- gaseous As(SH), name: (sulfanyl)arsenic: binary-encounter-Bethe (BEB) theory on Hartree-Fock orbitals with an ωB97M-V threshold (remark: not checked against measurements) peak total electron-impact ionisation cross-section 8.20 Å², electron kinetic energy at the ionisation cross-section peak (E_peak) 56 eV
- gaseous Fe(CO)3(PH3), name: tricarbonyl(phosphine)iron: binary-encounter-Bethe (BEB) theory on Hartree-Fock orbitals with an ωB97M-V threshold (remark: not checked against measurements; Hartree-Fock's electronic state may differ from DFT's; a ground state's spin is unsure) peak total electron-impact ionisation cross-section 14.8 Å², electron kinetic energy at the ionisation cross-section peak (E_peak) 93 eV
- gaseous PH2(SiH3), name: (silyl)phosphine: binary-encounter-Bethe (BEB) theory on Hartree-Fock orbitals with an ωB97M-V threshold (remark: not checked against measurements) peak total electron-impact ionisation cross-section 8.84 Å², electron kinetic energy at the ionisation cross-section peak (E_peak) 60 eV
- gaseous Ru(acac)2, name: bis(acetylacetonato)ruthenium: binary-encounter-Bethe (BEB) theory on Hartree-Fock orbitals with an ωB97M-V threshold (remark: not checked against measurements; Hartree-Fock's electronic state may differ from DFT's) peak total electron-impact ionisation cross-section 32.8 Å², electron kinetic energy at the ionisation cross-section peak (E_peak) 83 eV
- gaseous GaHF, name: fluorohydridogallium: binary-encounter-Bethe (BEB) theory on Hartree-Fock orbitals with an ωB97M-V threshold (remark: not checked against measurements) peak total electron-impact ionisation cross-section 4.30 Å², electron kinetic energy at the ionisation cross-section peak (E_peak) 91 eV
- gaseous Te(NMe2)(OH), name: (dimethylamido)(hydroxo)tellurium: binary-encounter-Bethe (BEB) theory on Hartree-Fock orbitals with an ωB97M-V threshold (remark: not checked against measurements) peak total electron-impact ionisation cross-section 14.0 Å², electron kinetic energy at the ionisation cross-section peak (E_peak) 72 eV
- gaseous RuOF3, name: trifluorooxoruthenium: binary-encounter-Bethe (BEB) theory on Hartree-Fock orbitals with an ωB97M-V threshold (remark: not checked against measurements; Hartree-Fock's electronic state may differ from DFT's) peak total electron-impact ionisation cross-section 7.58 Å², electron kinetic energy at the ionisation cross-section peak (E_peak) 120 eV
- gaseous SiMe2(OH), name: hydroxodimethylsilicon: binary-encounter-Bethe (BEB) theory on Hartree-Fock orbitals with an ωB97M-V threshold (remark: not checked against measurements) peak total electron-impact ionisation cross-section 10.8 Å², electron kinetic energy at the ionisation cross-section peak (E_peak) 74 eV
- gaseous RuOBr3, name: tribromooxoruthenium: binary-encounter-Bethe (BEB) theory on Hartree-Fock orbitals with an ωB97M-V threshold (remark: not checked against measurements; Hartree-Fock's electronic state may differ from DFT's) peak total electron-impact ionisation cross-section 16.3 Å², electron kinetic energy at the ionisation cross-section peak (E_peak) 71 eV
- gaseous GaFI, name: fluoroiodogallium: binary-encounter-Bethe (BEB) theory on Hartree-Fock orbitals with an ωB97M-V threshold (remark: not checked against measurements) peak total electron-impact ionisation cross-section 8.61 Å², electron kinetic energy at the ionisation cross-section peak (E_peak) 68 eV
- gaseous Sn(SH)4, name: tetrakis(sulfanyl)tin: binary-encounter-Bethe (BEB) theory on Hartree-Fock orbitals with an ωB97M-V threshold (remark: not checked against measurements) peak total electron-impact ionisation cross-section 18.8 Å², electron kinetic energy at the ionisation cross-section peak (E_peak) 62 eV
- gaseous SiF2(SH), name: difluoro(sulfanyl)silicon: binary-encounter-Bethe (BEB) theory on Hartree-Fock orbitals with an ωB97M-V threshold (remark: not checked against measurements) peak total electron-impact ionisation cross-section 7.86 Å², electron kinetic energy at the ionisation cross-section peak (E_peak) 82 eV
- gaseous AlEtCl2, name: dichloro(ethyl)aluminium: binary-encounter-Bethe (BEB) theory on Hartree-Fock orbitals with an ωB97M-V threshold (remark: not checked against measurements) peak total electron-impact ionisation cross-section 14.1 Å², electron kinetic energy at the ionisation cross-section peak (E_peak) 70 eV
- gaseous SrS, name: strontium monosulfide: binary-encounter-Bethe (BEB) theory on Hartree-Fock orbitals with an ωB97M-V threshold (remark: not checked against measurements) peak total electron-impact ionisation cross-section 14.4 Å², electron kinetic energy at the ionisation cross-section peak (E_peak) 36 eV
- gaseous NCl2Br, name: bromodichloroamine: binary-encounter-Bethe (BEB) theory on Hartree-Fock orbitals with an ωB97M-V threshold (remark: not checked against measurements) peak total electron-impact ionisation cross-section 11.4 Å², electron kinetic energy at the ionisation cross-section peak (E_peak) 72 eV
- gaseous RuCpCl(CO)2, name: dicarbonylchloro(cyclopentadienyl)ruthenium: binary-encounter-Bethe (BEB) theory on Hartree-Fock orbitals with an ωB97M-V threshold (remark: not checked against measurements; Hartree-Fock's electronic state may differ from DFT's) peak total electron-impact ionisation cross-section 23.0 Å², electron kinetic energy at the ionisation cross-section peak (E_peak) 81 eV
- gaseous TeMe(CF3), name: methyl(trifluoromethyl)tellurium: binary-encounter-Bethe (BEB) theory on Hartree-Fock orbitals with an ωB97M-V threshold (remark: not checked against measurements) peak total electron-impact ionisation cross-section 11.3 Å², electron kinetic energy at the ionisation cross-section peak (E_peak) 82 eV
- gaseous GeCl3(NHtBu), name: (tert-butylamino)trichlorogermane: binary-encounter-Bethe (BEB) theory on Hartree-Fock orbitals with an ωB97M-V threshold (remark: not checked against measurements) peak total electron-impact ionisation cross-section 23.7 Å², electron kinetic energy at the ionisation cross-section peak (E_peak) 74 eV
- gaseous Rh(PF3)3, name: tris(trifluorophosphine)rhodium: binary-encounter-Bethe (BEB) theory on Hartree-Fock orbitals with an ωB97M-V threshold (remark: not checked against measurements; Hartree-Fock's electronic state may differ from DFT's) peak total electron-impact ionisation cross-section 19.4 Å², electron kinetic energy at the ionisation cross-section peak (E_peak) 110 eV
- gaseous Rh(iPr-amd), name: (N,N'-diisopropylacetamidinato)rhodium: binary-encounter-Bethe (BEB) theory on Hartree-Fock orbitals with an ωB97M-V threshold (remark: not checked against measurements; Hartree-Fock's electronic state may differ from DFT's; a ground state's spin is unsure; spin-contaminated) peak total electron-impact ionisation cross-section 31.2 Å², electron kinetic energy at the ionisation cross-section peak (E_peak) 76 eV
- gaseous SnCl(OH)2, name: chlorodihydroxotin: binary-encounter-Bethe (BEB) theory on Hartree-Fock orbitals with an ωB97M-V threshold (remark: not checked against measurements) peak total electron-impact ionisation cross-section 9.72 Å², electron kinetic energy at the ionisation cross-section peak (E_peak) 78 eV
- gaseous Ru(EtCp)Me(CO)2, name: dicarbonyl(ethylcyclopentadienyl)(methyl)ruthenium: binary-encounter-Bethe (BEB) theory on Hartree-Fock orbitals with an ωB97M-V threshold (remark: not checked against measurements; Hartree-Fock's electronic state may differ from DFT's) peak total electron-impact ionisation cross-section 28.2 Å², electron kinetic energy at the ionisation cross-section peak (E_peak) 80 eV
- gaseous PtHMe3, name: hydridotrimethylplatinum: binary-encounter-Bethe (BEB) theory on Hartree-Fock orbitals with an ωB97M-V threshold (remark: not checked against measurements; Hartree-Fock's electronic state may differ from DFT's) peak total electron-impact ionisation cross-section 15.4 Å², electron kinetic energy at the ionisation cross-section peak (E_peak) 74 eV
- gaseous CF3CH=CF2, name: 1,1,3,3,3-pentafluoropropene: binary-encounter-Bethe (BEB) theory on Hartree-Fock orbitals with an ωB97M-V threshold peak total electron-impact ionisation cross-section 9.09 Å²
- gaseous ScH3, name: scandium trihydride: binary-encounter-Bethe (BEB) theory on Hartree-Fock orbitals with an ωB97M-V threshold (remark: not checked against measurements; Hartree-Fock's electronic state may differ from DFT's) peak total electron-impact ionisation cross-section 5.88 Å², electron kinetic energy at the ionisation cross-section peak (E_peak) 56 eV
- gaseous La(iPr-fmd), name: (N,N'-diisopropylformamidinato)lanthanum: binary-encounter-Bethe (BEB) theory on Hartree-Fock orbitals with an ωB97M-V threshold (remark: not checked against measurements; Hartree-Fock's electronic state may differ from DFT's; a ground state's spin is unsure) peak total electron-impact ionisation cross-section 29.2 Å², electron kinetic energy at the ionisation cross-section peak (E_peak) 65 eV
- gaseous W(CF3)Cl5, name: pentachloro(trifluoromethyl)tungsten: binary-encounter-Bethe (BEB) theory on Hartree-Fock orbitals with an ωB97M-V threshold (remark: not checked against measurements; Hartree-Fock's electronic state may differ from DFT's) peak total electron-impact ionisation cross-section 21.6 Å², electron kinetic energy at the ionisation cross-section peak (E_peak) 84 eV
- gaseous InH2Cl, name: chlorodihydridoindium: binary-encounter-Bethe (BEB) theory on Hartree-Fock orbitals with an ωB97M-V threshold (remark: not checked against measurements) peak total electron-impact ionisation cross-section 8.01 Å², electron kinetic energy at the ionisation cross-section peak (E_peak) 70 eV
- gaseous WSCl, name: chlorosulfidotungsten: binary-encounter-Bethe (BEB) theory on Hartree-Fock orbitals with an ωB97M-V threshold (remark: not checked against measurements; Hartree-Fock's electronic state may differ from DFT's) peak total electron-impact ionisation cross-section 11.4 Å², electron kinetic energy at the ionisation cross-section peak (E_peak) 66 eV
- gaseous RuO2(OH), name: hydroxodioxoruthenium: binary-encounter-Bethe (BEB) theory on Hartree-Fock orbitals with an ωB97M-V threshold (remark: not checked against measurements; its ionization threshold is unsure; Hartree-Fock's electronic state may differ from DFT's) peak total electron-impact ionisation cross-section 8.30 Å², electron kinetic energy at the ionisation cross-section peak (E_peak) 100 eV
- gaseous RhOCl, name: chlorooxorhodium: binary-encounter-Bethe (BEB) theory on Hartree-Fock orbitals with an ωB97M-V threshold (remark: not checked against measurements; its ionization threshold is unsure; Hartree-Fock's electronic state may differ from DFT's) peak total electron-impact ionisation cross-section 9.20 Å², electron kinetic energy at the ionisation cross-section peak (E_peak) 82 eV
- gaseous SbH2Et, name: ethyldihydridoantimony: binary-encounter-Bethe (BEB) theory on Hartree-Fock orbitals with an ωB97M-V threshold (remark: not checked against measurements) peak total electron-impact ionisation cross-section 11.1 Å², electron kinetic energy at the ionisation cross-section peak (E_peak) 63 eV